Simulation summary

rhombohedral Ga2Fe3 (R-3m) by HSE06 hybrid DFT => magnetic moment per atom 1.60 μB per atom
orthorhombic WHfMn2O8 (Cmmm) by LDA+U (remark: not the ground state) => magnetic moment per atom 0.67 μB per atom
ZrTi2Fe3 (P4/mmm), (110) surface, 4.2 Å film by GGA-PBEsol => magnetic moment per atom 0.34 μB per atom
tetragonal CoFe2B2 (P4/mbm), (101) face, 6.3-Å-thick slab by GGA-PBEsol => magnetic moment per atom 0.85 μB per atom
hexagonal CrMoTa2N4 (P-6m2), (11-20) face, 5.7-Å-thick slab by r2SCAN+rVV10 => magnetic moment per atom 0.43 μB per atom
Cr2PdTe6 (P-31m) by r2SCAN meta-GGA => magnetic moment per atom 0.59 μB per atom
tetragonal protactinium tetrachloride (I41/amd), (110) face, 8.8-Å-thick slab by HISS => magnetic moment per atom 0.20 μB per atom
monoclinic Mn2Ca2P2N (C2/m), (010) face, 5.5-Å-thick slab by r2SCAN meta-GGA => magnetic moment per atom 0.75 μB per atom
double perovskite CoCa2TeO6 by r2SCAN meta-GGA (remark: doubtful: the cell isn't fully relaxed) => magnetic moment per atom 0.30 μB per atom
monoclinic Ni2CaF6 (C2/m) by r2SCAN meta-GGA => magnetic moment per atom 0.44 μB per atom
tetragonal CoRh4Ir5 (P4/mmm) by r2SCAN meta-GGA => magnetic moment per atom 0.24 μB per atom
MnCoSn4, (100) film, about 10 Å thick, with Pb for the outermost Sn by HSE06 hybrid DFT => magnetic moment per atom 0.91 μB per atom
tetragonal CoRh8 (I4/mmm), (001) face, 5.6-Å-thick slab by GGA-PBEsol (remark: not the ground state; doubtful) => magnetic moment per atom 0.23 μB per atom
VNi (P4/nmm), (001) surface, 10.8 Å film by GGA-PBEsol => magnetic moment per atom 0.37 μB per atom
orthorhombic Ni5Ru (Pmmn), (010) face, 3.7-Å-thick slab by GGA-PBEsol => magnetic moment per atom 0.44 μB per atom
monoclinic Pt2VMoSe8 (P2), sheet, 2L by rVV10 => magnetic moment per atom 0.08 μB per atom
rhombohedral AuPt2Fe (R-3m), (11-20) face, 8.3-Å-thick slab by HSE12s => magnetic moment per atom 1.04 μB per atom
orthorhombic Mn2SrSi2 (Fmmm) by HSE03 => magnetic moment per atom 1.63 μB per atom
orthorhombic Fe3N2 (Pnma), (100) face, 8.5-Å-thick slab by HSE06 hybrid DFT => magnetic moment per atom 1.69 μB per atom
Ti4RhCo (P4/mmm) by GGA-PBEsol => magnetic moment per atom 0.02 μB per atom
orthorhombic Ni5Ir (Amm2), (010) face, 3.8-Å-thick slab by HSE06 hybrid DFT => magnetic moment per atom 1.05 μB per atom
orthorhombic CrIn2TeO8 (Cmmm), (010) face, 3.4-Å-thick slab by r2SCAN+rVV10 => magnetic moment per atom 0.17 μB per atom
rhombohedral vanadium disulfide (R3m) by HSE06+D3(BJ) => magnetic moment per atom 0.33 μB per atom
cubic InAg2Er (Fm-3m), (110) face, 4.9-Å-thick slab by GGA-PBEsol => magnetic moment per atom 0.60 μB per atom